## PtZrSe4 in #13, -0.5% biaxial strain in the (100) plane
PBE+D3(BJ) results
largest Pt–ligand distance in the first coordination shell: 2.608 Å
lattice strain perpendicular to the (100) planes: 0.476 %